Task: estimate the hybrid DFT (HSE06) result for L12 TaRh3.
Answer: calculated band-gap energy 0.00 eV

Q: What does hybrid DFT (HSE06) give for the (10-10) surface of Sc2Pd4ZnIn in R-3m (5.2 Å film)?
A: The calculated band-gap energy is 0.00 eV.